Computed values

PET-MAD-S 1.6 (machine-learned potential) gives Na2 Ra1 Se4 Sn1 [I-42m, no. 121] an elastic constant C44 of 10.04 GPa, a highest zone-centre vibration of the computed cell of 225.2 cm⁻¹, a Poisson's ratio (Hill average) of 0.332, a longitudinal speed of sound in a polycrystal of 2.909 km/s, a transverse speed of sound in a polycrystal of 1.460 km/s and an elastic Debye temperature of 154.4 K.

PBEsol gives HfPdCuIn [F-43m] (+4.5% biaxial strain in the (110) plane) (remark: without LO-TO splitting) a top optical phonon of 174 cm-1.